First-principles data

Compound & Space group & Functional & Remark & Result \\
\hline
K2UI4Br2 & C2/m, monoclinic & r2SCAN+U & - & distance between the nearest uranium and bromine atoms 2.77 angstrom; distance between the nearest uranium and iodine atoms 3.03 angstrom; distance between the nearest potassium and bromine atoms 3.33 angstrom \\
Zr3Se4 & Cmmm & r²SCAN & - & ρ × λ (worst axis) 19.3 ×10⁻¹⁶ Ω m² \\
Pb3Cd3(BO3)4 & P63/m & r²SCAN & - & formation enthalpy -1.9 eV/atom \\
Ba2HfIrO6 & Fm-3m, cubic & r²SCAN & metallic, and in good metals electrons carry most of the heat & ratio of bulk modulus to shear modulus 2.01; v$_l$ 5.82 km s⁻¹; sound velocity v$_T$ (shear mode) 3.18 km s⁻¹; average elastic wave velocity v$_m$ 3.55 km s⁻¹; Debye temperature θ$_D$ 442 K; minimum lattice thermal conductivity 1.2 W/m·K \\
MgPtSi & Pnma & r²SCAN & - & mean Bader basin volume V$_{Bader}$ of Mg 5.7 Å³; mean Bader basin volume V$_{Bader}$ of Pt 27.5 Å³; mean Bader basin volume V$_{Bader}$ of Si 14.8 Å³ \\
NaUSiO5 & C2/c & r2SCAN+U & - & computed E$_g$^dir 2.63 eV; computed fundamental gap including spin–orbit effects 2.27 eV \\
EuThGe$_2$O$_7$ & C2 & r²SCAN & - & zz component of the Eu electric-field-gradient tensor in its principal axis system 19.5 ×10²¹ V/m²; η of the EFG at Eu 0.65; magnitude of the Eu quadrupole coupling constant 426 MHz; highest Eu NQR frequency 119 MHz; zz component of the Th electric-field-gradient tensor in its principal axis system 33.3 ×10²¹ V/m²; η of the EFG at Th 0.67 \\
Sc$_6$Au$_2$ON & Fm$\bar{3}$m & r²SCAN & - & unscreened free-carrier plasma energy ħω_p 2.37 eV; energy of the lowest plasmon mode 12.98 eV; solar absorptance at zero transmittance 54 %; daylight transmittance of a 10 nm film 28 %; interband ε$_2$ averaged over 800–2500 nm 17 \\
BaPt$_3$In$_4$ & R$\bar{3}$m & r²SCAN & - & width of the hyperbolic frequency range 0.00 eV; interband ε$_2$ averaged over 800–2500 nm 36 \\
Mn$_4$Al$_3$ & C2/m & r²SCAN & - & shear modulus 56.6 GPa; E-modulus 136 GPa; Poisson ratio (ν) 0.20; mass density 4.94 g/cm³; bulk modulus 73.3 GPa; A$_U$ 2.1 \\
NaLiTe & Pnma & r2SCAN+rVV10 & - & bulk modulus B 27 GPa \\
CuZn3 & P63/mmc & r²SCAN & - & cell volume per atom 13 A^3/atom \\
FrZnCmS3 & Cmcm & r2SCAN+rVV10 & - & electron band mass 1.20 m₀ \\
CrV$_3$Se$_6$ & P$\bar{1}$ & r²SCAN & - & mean net atomic charge of Cr from Bader analysis 1.23 e; mean net atomic charge of V from Bader analysis 1.39 e; mean net atomic charge of Se from Bader analysis -0.90 e \\
Mg$_2$TcN$_3$ & P$\bar{1}$ & r2SCAN shifted to the HSE06 gap & - & computed blueshift of the absorption onset from the bandgap 0.10 eV; direct absorption onset at α = 10 μm⁻¹ 2.04 eV; absorption coefficient at 589 nm from direct transitions 14 per μm; maximum theoretical PV efficiency for a 0.5-micrometer-thick absorber (direct absorption only) 21.6 % \\
Pt$_8$Ag & P$\bar{3}$1m & r²SCAN & - & elastic constant C$_{11}$ 353 GPa; elastic constant C$_{12}$ 202 GPa; elastic constant C$_{13}$ 196 GPa; elastic constant C$_{33}$ 357 GPa; elastic constant C$_{44}$ 55.3 GPa; elastic constant C$_{15}$ 17.9 GPa \\